Simulation summary

H_i near the interfaces of the Hf0.5Zr0.5O2/SiO2/Si(001) stack, at 1.7 Å from interface 2 into a-SiO2 (first a-SiO2/Hf0.5Zr0.5O2 interface), q = +1: bonded to 1 O, q = -1: bonded to 2 Hf by DFT (r2SCAN) (remark: one site in one model; shallow levels aren't counted; its depth differs with its charge) => equilibrium charge state at EF = E_VBM of Si 1 e, charge state of lowest formation energy at the Si conduction band minimum -1 e
H interstitial near the SiO2/Si(001) interface (model 2), 0.1 Å into the Si from interface 1, bonded to 2 Si at charge +1, bonded to 1 Si at charge -1 by HISS (remark: one site in one model; shallow levels aren't counted; includes a wider rearrangement of the stack; its rebonding leaves an atom further out short of a bond; its depth differs with its charge) => equilibrium charge state at EF = E_VBM of Si 1 e, charge state of lowest formation energy at the Si conduction band minimum -1 e
O vacancy near the interfaces of HfO2 over SiO2 on Si(001), in amorphous HfO2, 3.6 Å away from interface 3, which is the second interface between SiO2 and HfO2, with 3 bonds to Hf by DFT (r2SCAN) (remark: one site in one model; shallow levels aren't counted; a lower structure may be missing) => equilibrium charge state at EF = E_VBM of Si 2 e, charge state of lowest formation energy at the Si conduction band minimum 0.00 e
an O vacancy near the interface of Al2O3 on Si(001), 6.7 Å into the amorphous Al2O3 from interface 2, the lower (001) face of Si against Al2O3, at a site bonded to 3 Al by hybrid DFT (HSE06) (remark: one site in one model; shallow levels aren't counted; a lower structure may be missing) => equilibrium charge state at EF = E_VBM of Si 2 e, charge state of lowest formation energy at the Si conduction band minimum 0.00 e
an N vacancy with added 2 H near the interface of Si2N2O on Si(001), 0.2 Å into the Si from interface 1 by TASK (remark: one site in one model; shallow levels aren't counted; the passivant doesn't stay bonded at the defect) => equilibrium charge state at EF = E_VBM of Si 1 e, charge state of lowest formation energy at the Si conduction band minimum -1 e
an O vacancy with added N near the interface of Si4O5N2 on Si(001), 0.3 Å into the amorphous Si4O5N2 from interface 1 by hybrid DFT (HSE06) (remark: one site in one model; shallow levels aren't counted) => equilibrium charge state at EF = E_VBM of Si 1 e, charge state of lowest formation energy at the Si conduction band minimum -1 e